Calculated properties

Al4CuPt2 (No. 139)
functional: GGA-PBEsol
lowest zone-center optical phonon frequency (negative if imaginary): 59.56 cm-1

In4YLa3 (No. 123)
functional: MACE-MPA-0 (machine-learned potential)
lowest zone-center optical phonon frequency (negative if imaginary): 42.14 cm-1

SnPtCd (No. 216)
functional: GGA-PBEsol
lowest zone-center optical phonon frequency (negative if imaginary): 135.6 cm-1

RuZrWN2 (R3m)
functional: PET-OMat-S (machine-learned potential)
lowest zone-center optical phonon frequency (negative if imaginary): 61.71 cm-1

CsIBr6 (R-3)
functional: PET-MAD-S 1.6 (machine-learned potential)
lowest zone-center optical phonon frequency (negative if imaginary): 32.29 cm-1

In3PAsSb (No. 156)
functional: PET-OMat-S (machine-learned potential)
lowest zone-center optical phonon frequency (negative if imaginary): 30.27 cm-1

MgSrS2 (No. 59)
functional: GGA-PBEsol
lowest zone-center optical phonon frequency (negative if imaginary): 64.49 cm-1
mean clamped-ion dielectric constant: 5.050
isotropically averaged refractive index n(λ → ∞): 2.247

InLi2Ce (No. 123)
functional: PET-OMat-S (machine-learned potential)
remark: doubtful: it relaxed to a cell whose proportions differ from the given one's by over 8%
lowest zone-center optical phonon frequency (negative if imaginary): 62.21 cm-1

Zr2Fe2In (P4/mbm)
functional: MACE-MPA-0 (machine-learned potential)
lowest zone-center optical phonon frequency (negative if imaginary): 88.08 cm-1

CS2 (carbon bisulfide) (No. 136), at a pressure of 2 GPa
functional: rVV10
lowest zone-center optical phonon frequency (negative if imaginary): 81.81 cm-1

CoRu3MoTi3 (No. 99)
functional: MACE-MPA-0 (machine-learned potential)
lowest zone-center optical phonon frequency (negative if imaginary): 69.11 cm-1

LuFeSi (Pnma)
functional: PET-OMat-S (machine-learned potential)
lowest zone-center optical phonon frequency (negative if imaginary): 89.98 cm-1